| compound | symmetry | case | method | remark | result |
|---|---|---|---|---|---|
| TaRhSn | F-43m | - | DFT (r2SCAN) | - | high-frequency dielectric constant ε_∞ (r2SCAN) 18.32 |
| hexagonal GaLiGe | P6_3mc | (0001) face | DFT (r2SCAN) | - | specific surface energy 0.74 J m⁻² |
| tetragonal GaHg2CuS4 | I-4 | - | hybrid DFT (HSE06) | - | cell volume per atom 22.1 Å3/atom |
| tetragonal CuLiP | P4/nmm | (0 0 1) face | RPBE | on (001), next to P | RPBE dissociative adsorption energy of H2 (adjacent fragments) 0.09 eV |
| rhombohedral PbCa2I6 | R-3m | - | r2SCAN+rVV10 | - | shear elastic modulus 7 GPa; E-modulus 19 GPa |
| triclinic V7PdCa12O32 | P1 | - | hybrid DFT (HSE06) | - | computed minimum direct band gap 1.81 eV |
| c-Zr3N4 | - | Fe in an interstitial position (Fe_i) | r2SCAN, against HSE06's band edges | - | donor CTL below the CB minimum 0.41 eV; acceptor ionization energy ΔE_A from the valence band edge 1.53 eV; trap depth of the deepest defect level, relative to the nearest band edge 0.63 eV |
| orthorhombic Ni3Ce2Si5 | Ibam | (1 0 1) face, slab: large | DFT (r2SCAN) | - | H adsorption energy (r2SCAN) -0.29 eV; S adsorption energy (r2SCAN) -1.71 eV; r²SCAN adsorption energy difference ΔE_H* − ΔE_S* 1.42 eV |
| Nd4AlSe3 | I4/mmm | - | r2SCAN+rVV10 | - | incompressibility 70 GPa |
| monoclinic AlLu15O16Se8 | Cm | - | r2SCANh | - | magnetic moment 0.00 Bohr magnetons per atom |
| orthorhombic Sc4S3 | Cmmm | (2 0 1) face | r2SCAN+rVV10 | - | specific surface energy 0.89 J m⁻² |
| cubic In5Gd3O12 | Ia-3d | ion: O, by: vacancy, directions: 3 | BEEF-vdW (on a learned potential's structures, which DFT didn't relax again where its forces were small, with any size correction from that potential's own relaxations) | here with no correction for the supercell's size | 3D percolation barrier for vacancy-mediated O migration 0.55 eV |
| Pr3Th5As8 | R-3m | (01-12) surface | DFT (r2SCAN) | - | specific surface energy 0.80 J m⁻² |
| monoclinic Nb3Ta2C4 | C2/m | (0 0 1) face | DFT (r2SCAN) | - | specific surface energy 2.48 J m⁻² |
| Sc2Co3Ge5 | Cmc21 | (041) surface, no spin | DFT-PBEsol | - | specific surface energy 1.52 J m⁻² |
| tetragonal Pd8Se | I4/mmm | (3 0 1) face | DFT (r2SCAN) | - | work function φ 5.00 eV |
| monoclinic WTa15Zn8N32 | Cm | - | DFT (r2SCAN) | - | shear elastic modulus 88 GPa; E-modulus 229 GPa |
| monoclinic Sb3AsTe6 | P2_1/m | (2 0 -3) face | DFT (r2SCAN) | - | specific surface energy 0.09 J m⁻² |
| monoclinic Zr4Sb2O11 | C2/c | - | hybrid DFT (HSE06) | - | HSE06 conduction-band complexity factor 1; HSE06 electron effective mass along the lightest direction 0.69 m₀; maximum eigenvalue of the electron effective mass tensor at the HSE06 level 1.85 m₀; smallest HSE06 direct gap between the first and second conduction bands near the band edge 0.00 eV; assured HSE06 conduction-band complexity factor 1; assured HSE06 electron DOS effective mass 1.02 m₀ |
| hexagonal Pd6La2P3 | P-62m | - | DFT (r2SCAN) | - | magnetic moment 0.00 Bohr magnetons per atom |
| Ho2Os2Al | Immm | neutral Al vacancy, Al-rich | DFT (r2SCAN) | - | formation enthalpy 2.85 eV |
| monoclinic SnMgAsP | Cc | - | hybrid DFT (HSE06) | - | computed energy band gap 1.65 eV |
| monoclinic V2HfO6 | C2/m | (0 0 1) face, on: cation, u: V 2.5 | r2SCAN+U with 2.5 eV on V | with the H2O split | adsorption energy of H2O at a cation site -0.81 eV; E_ads(H2O) − E_ads(NH3) on a metal or metalloid ion 0.11 eV |
| PrY7V8O32 | I-4 | - | DFT (r2SCAN) | 4f moments left out | magnetic moment 0.00 Bohr magnetons per atom |
| hexagonal CdTe | - | - | DD-r2SCANH with spin-orbit coupling | - | smallest vertical gap relative to the band gap E_g, both from DD-r2SCANH 0.00 eV |
| BaGaGe | P63/mmc | (11-20) surface | DFT (r2SCAN) | - | specific surface energy 0.69 J m⁻² |
| triclinic Mn2Ni3Li5O10 | P1 | - | r2SCAN+U | - | ΔE_f -1.85 eV per atom |
| orthorhombic V3CP | Cmcm | - | DFT (r2SCAN) | - | incompressibility 238 GPa |
| wolframite TaInO4 | - | - | DFT (r2SCAN) | - | depth of the hole polaron level 1.86 eV; STH binding energy 0.596 eV |
| tetragonal Sn4Pd8DyLi3 | P4/mmm | - | RPBE | +0.63 eV on another face | E_ads(O) − E_ads(CO) (RPBE) -0.048 eV |
| rhombohedral HfSi6Te8 | R-3 | - | r2SCAN+rVV10 | - | magnetic moment 0.00 Bohr magnetons per atom |
| tetragonal TiSc2N3 | I4/mmm | (0 0 1) face | DFT (r2SCAN) | on (001), N next to Sc, H to N and Sc | r²SCAN barrier height ΔE‡ for dissociating adsorbed NH3 0.68 eV; r2SCAN E_act for surface dissociation of NH3 (gas-phase initial state) 0.11 eV; r2SCAN TS energy for NH3 dissociation relative to the gas-phase molecule and clean surface 0.113 eV |